r²SCAN+rVV10 gives dioptase (CuSiO3·H2O) (remark: in its own antiferromagnetic order) a net moment of 0.00 μB per atom.

r²SCAN0 predicts that O3-LiVO2 (remark: in its own antiferromagnetic order) has a net moment of 0.00 μB per atom.